| crystal | symmetry | system | functional | remark | Voronoi spin population of the atom [electrons] |
|---|---|---|---|---|---|
| HfO₂ | Pca2₁ | F(O)-Mg(Hf) pair, charge 0, spin 1/2, on the O site with 3 Hf at a mean 2.10 Å, about C1 symmetry, nucleus: Hf with 7 O at 2.02 to 2.24 Å, 2.24 Å from the atom with the most spin | DD-PBE0 on HSE06 geometries | this charge is never the stable one; the electron may be partly the host's own | -0.010 |